DFT results

Within r²SCAN, the (101) facet of La$_2$Sc$_2$Sn$_2$O (I4/mmm, no. 139) (terminated by a half layer of ScO over La) is found to have an isotropic part of the surface stress tensor (positive for tension) of 1.1 N/m.

Li incorporated on the Sr sublattice (Li$_{Sr}$) in Sr$_5$Ga$_6$O$_{14}$ (P2$_1$/c, no. 14) (4e site (0.16, 0.09, 0.47)) was studied in HSE06 (remark: further charges may be stable), where its ε(+/0) − E$_v$ equals 0.66 eV, its E$_c$ − ε(+/0) equals 4.10 eV, its ε(0/-) − E$_v$ equals 0.72 eV and its E$_c$ − ε(0/-) equals 4.05 eV.

A Sr-site vacancy (V$_{Sr}$) in Sr$_2$ZnSbP (P2$_1$/m, no. 11) (site 2e, (x, y, z) = (0.19, 0.25, 0.4), μ limit with the lowest defect E$_{form}$) was studied in r2SCAN+rVV10 with HSE06 band edges (remark: further charges may be stable), where its formation energy ΔE$_f$ with the Fermi level at the center of the bandgap equals 2.23 eV.

Within r2SCAN+rVV10 with HSE06 band edges, In incorporated on the Cd sublattice (In$_{Cd}$) in ordered CdTe$_{0.75}$S$_{0.25}$ (Pmn2$_1$, no. 31) (Wyckoff 2a (0, 0.83, 0.46), at the chemical potential limit that most favors the defect) is found to have a defect formation energy at the valence band maximum (q = +1) of -0.93 eV, a defect formation energy at the valence band maximum (q = 0) of 0.69 eV and a defect formation energy at the valence band maximum (q = -1) of 2.53 eV.

Within r2SCAN with HSE06 band edges, F on O's site in Ba4PtTi2O10 (Cmce) (site 8f at 0 0.23 0.35, in the growth that favours it most) is found to have a formation energy ΔE$_f$ with the Fermi level at the center of the bandgap of 0.95 eV.

Within r2SCAN with HSE06 band edges, interstitial H in NbO2 (P21/c) (in the growth that favours it most) is found to have a defect formation energy at the valence band maximum (q = +1) of 0.66 eV and a defect formation energy at the valence band maximum (q = -1) of 2.64 eV.

Within r²SCAN, a random solid solution of Y$_{1.5}$Sc$_{4.5}$WO$_{12}$ (R-3, no. 148) is found to have a mean separation between nearest-neighbor yttrium and oxygen atoms of 2.26 Å and a mean separation between nearest-neighbor scandium and oxygen atoms of 2.14 Å.

The (110) facet of SbO(PO$_4$) (C2/c, no. 15) (terminated by O over P, from the bulk band edges) was studied in HSE06, where its electron affinity (EA) equals 7.4 eV.

Within r2SCAN+U, a random solid solution of Pr$_{0.25}$Y$_{0.75}$VO$_3$ (Pnma, no. 62) is found to have a volume of 12 A^3/atom.

A Ca-site vacancy (V$_{Ca}$) in orthorhombic antiperovskite Ca$_3$AsN (8d (0.22, 0.02, 0.72), at the defect's most favourable chemical potentials) was studied in r2SCAN with HSE06 band edges (remark: further charges may be stable), where its defect formation energy at the valence band maximum (q = +4) equals 3.42 eV, its defect formation energy at the valence band maximum (q = -1) equals 2.87 eV and its defect formation energy at the valence band maximum (q = -2) equals 3.05 eV.

Within r²SCAN, the (110) facet of AgBiF$_4$ (I4$_1$/amd, no. 141) (terminated by 2 F over AgBi, from the bulk band edges) is found to have an E$_{vac}$ − E$_{VBM}$ of 5.8 eV.

The (100) facet of A-site-ordered perovskite GdCu$_3$Fe$_4$O$_{12}$ (terminated by a half layer of O over a half layer of Fe, a half layer of O and 2 O, from the bulk band edges) was studied in HSE06, where its electron affinity (EA) equals 4.9 eV.

Within r2SCAN+rVV10, the (0001) facet of Sn$_4$Te$_5$ (P-3m1, no. 164) (terminated by Te over Sn) is found to have an electron work function of 5.0 eV.

Within r²SCAN, the (001) facet of Ba$_2$Pd(PO$_4$)$_2$ (C2/m, no. 12) (terminated by O over O and Ba) is found to have an E$_{surf}$ of 0.4 J m-2.

A hole trapped by its own lattice distortion in Y$_2$Se$_3$ (Fddd, no. 70) was studied in r2SCAN+rVV10 (remark: no self-trapped carrier was found), where its stabilisation energy of the self-trapped state equals 0.00 eV.

Within r²SCAN, the complex formed by a native N interstitial and S incorporated on the N sublattice (N$_{i}$–S$_{N}$) in wurtzite AlN (P6$_3$mc, no. 186) (remark: S_N–N_i(+4) has rearranged away from the named sites; S_N–N_i(+4) may not be converged; the host may rearrange around S_N–N_i(+2)) is found to have an ε(4+/2+) − E$_v$ of 0.02 eV.

A Cu-on-Hg antisite defect (Cu$_{Hg}$) in CuHg$_2$GaS$_4$ (I-4, no. 82) (2b site (0, 0, 0.5), under growth conditions most favorable to the defect) was studied in r2SCAN with HSE06 band edges, where its formation energy ΔE$_f$ with the Fermi level at the center of the bandgap equals 0.34 eV.

Within HSE06, a native Se interstitial (Se$_{i}$) in Ca$_3$SeS$_2$ (P-3m1, no. 164) is found to have an ε(2+/+) − E$_v$ of 0.32 eV, an E$_c$ − ε(2+/+) of 2.78 eV, an ε(+/0) − E$_v$ of 0.45 eV and an E$_c$ − ε(+/0) of 2.66 eV.

The (001) facet of Ag$_2$CdGeS$_4$ (I-42m, no. 121) (terminated by a half layer of Ag over 2 S, from the bulk band edges) was studied in r²SCAN, where its electron affinity (EA) equals 4.3 eV.

O incorporated on the F sublattice (O$_{F}$) in orthorhombic YF$_3$ (Pnma, no. 62) (direct coordinates 0.48 0.25 0.91, Wyckoff symbol 4c) was studied in r2SCAN with HSE06 band edges, where its luminescence band width at 300 K for capture of an electron by the defect with charge 0 equals 0.79 eV.

Within r2SCAN with HSE06 band edges, an O-site vacancy (V$_{O}$) in ScAlCO (P6$_3$mc, no. 186) (remark: further charges may be stable) is found to have a zero-phonon line for electron capture in charge state +1 of 1.43 eV, a Franck–Condon shift for electron capture at charge +1 of 0.50 eV, an average vibrational quantum for electron capture by a centre of charge +1 of 54 meV, a lower limit on the Huang–Rhys factor for electron capture by a center of charge +1 of 9.3, a classical CC-diagram barrier to nonradiative electron trapping by a defect of charge +1 of 0.43 eV and a free-to-bound emission peak (radiative electron capture, initial q = +1) of 0.93 eV.

Within r²SCAN, the (110) surface of La5Ni6In11 (Cmmm) (ending in half a plane of In over La and Ni) is found to have an electron work function of 3.3 eV.

sulvanite-type copper tantalum telluride (110) (outermost layer half a layer of Cu2Te2, subsurface CuTaTe2) was studied in r2SCAN+rVV10, where its isotropic part of the surface stress tensor (positive for tension) equals 0.1 N/m.

Vanadium incorporated on the Ir sublattice in IrF$_3$ (R-3c, no. 167) was studied in r2SCAN with HSE06 band edges (remark: further charges may be stable), where its zero-phonon transition energy for hole capture by the q = -1 defect equals 2.47 eV, its d$_{FC}$ (hole capture, initial charge state -1) equals 0.14 eV, its vertical emission energy for radiative hole capture by the -1 state equals 2.33 eV and its luminescence band width at 300 K for capture of a hole by the defect with charge -1 equals 0.20 eV.

Ti incorporated on the Nb sublattice (Ti$_{Nb}$) in ordered LiTa$_{0.75}$Nb$_{0.25}$O$_3$ (R3, no. 146) was studied in r2SCAN with HSE06 band edges, where its no. of unpaired electrons for defect charge +3 equals 0.00, its no. of unpaired electrons for defect charge +2 equals 1, its no. of unpaired electrons for defect charge +1 equals 0.00 and its no. of unpaired electrons for defect charge -1 equals 0.00.

Within r²SCAN, the (001) facet of CuMg$_2$V$_2$O$_8$ (P2$_1$/c, no. 14) (terminated by O (out of VO) over O, V (out of VO) and Mg) is found to have an E$_{surf}$ of 1.0 J m-2.

The (010) facet of NH$_4$Sn(SO$_4$)F (P2$_1$/c, no. 14) (terminated by H over N) was studied in r2SCAN+rVV10, where its cleavage energy per unit area equals 36.2 meV/Å² and its isotropic part of the surface stress tensor (positive for tension) equals 0.2 N/m.

The (01-12) facet of Hf$_2$Ru$_3$Sb$_2$ (R3m, no. 160) (terminated by a half layer of Ru over 2 Hf, from the bulk band edges) was studied in HSE06, where its electron affinity (EA) equals 2.5 eV.

The (110) surface of InGaN2 (I-42d) (ending in N over InGa, from the bulk band edges) was studied in HSE06, where its electron affinity (EA) equals 4.5 eV.

The (10-12) facet of AgZnScF$_6$ (P-31c, no. 163) (terminated by 2 F over 2 F and ZnSc) was studied in r²SCAN, where its displacement of surface fluorine atoms away from the middle of the slab equals -0.08 Å.

Li incorporated on the Ca sublattice (Li$_{Ca}$) in Ca$_2$Bi$_2$Se$_5$ (P-3m1, no. 164) was studied in r2SCAN+rVV10 with HSE06 band edges, where its ε(0/-) − E$_v$ equals 0.01 eV and its E$_c$ − ε(0/-) equals 1.43 eV.

The (001) facet of K$_4$P$_2$S$_6$·4H$_2$O (P2$_1$/c, no. 14) (terminated by O (out of SO) over S (out of SO) and 2 H) was studied in r²SCAN, where its displacement of surface oxygen atoms away from the middle of the slab equals 0.09 Å.